{"formula": "orthorhombic TiNbRu4IrAl3", "sg": "Amm2", "case": "-1.5% biaxial strain in the (100) plane", "xc": "r²SCAN", "lattice constant a [Å]": 3.114, "lattice constant b [Å]": 4.253, "lattice constant c [Å]": 21.02, "density [g/cm³]": 9.763, "mean distance to the nearest neighbour [Å]": 2.553, "shortest distance from Ti to its first shell of neighbours [Å]": 2.491}
{"formula": "Cu4AlGa3O8", "sg": "P-3m1", "xc": "PBE", "lattice constant a [Å]": 2.986, "lattice constant c [Å]": 23.08, "density [g/cm³]": 5.764, "mean distance to the nearest neighbour [Å]": 1.906, "shortest distance from Ga to its first shell of neighbours [Å]": 2.009, "longest distance from Ga to its first shell of neighbours [Å]": 2.009}
{"formula": "Hf5N5O2", "sg": "C2/m", "case": "-0.8% biaxial strain in the (001) plane", "xc": "PBE", "lattice constant a [Å]": 10.32, "lattice constant b [Å]": 3.044, "lattice constant c [Å]": 9.166, "density [g/cm³]": 11.89, "mean distance to the nearest neighbour [Å]": 2.164, "shortest distance from Hf to its first shell of neighbours [Å]": 2.117}
{"formula": "orthorhombic AlB3N3P", "sg": "Imm2", "case": "at 1.5 GPa", "xc": "rev-vdW-DF2", "lattice constant a [Å]": 5.698, "lattice constant b [Å]": 6.231, "lattice constant c [Å]": 4.955, "density [g/cm³]": 2.499, "mean distance to the nearest neighbour [Å]": 1.549, "shortest distance from N to its first shell of neighbours [Å]": 1.446}